Compound  Symmetry  System  Method  Remark  Energy cost of the true interstitial over the most stable form, where it replaces a host atom on its site [eV]
WN  Pm-3m  Bi migration by the interstitial mechanism  PBEsol on r2SCAN geometries  not checked against measurements  2.22
VN  P-6m2, no. 187  diffusion of interstitial Mo  r2SCAN  not checked against measurements  1.60